Computed values

| formula | case | theory | remark | zinc 2p3/2 ionisation energy referred to the adsorbate-free surface's vacuum level after calibration against a single measured line [eV] |
|---|---|---|---|---|
| clean amorphous InGaZnO₄ surface | surface Zn atom (bonded to 3 O, and to N of the adsorbate; 1.6 Å below the adsorbate-free surface's top heavy atom) beside intact adsorbed NH3, coverage = 0.86/nm2 | PBEsol ΔSCF on r²SCAN+rVV10 geometries | its lab check passed, but had no case like this; one small patch, and a learned potential made the glass; its calibration, in a metal, may not carry over | 1027.40 |